compound  symmetry  method  result
Sn8Bi2As3P  Pm, No. 6  GGA-PBEsol  mean nearest-neighbour (NN) distance of phosphorus for a coordination number of 6 2.799 Å; mean nearest-neighbour (NN) distance of arsenic for a coordination number of 6 2.873 Å
LaY5P6  C2/m  r²SCAN  mean nearest-neighbour (NN) distance of phosphorus for a coordination number of 6 2.875 Å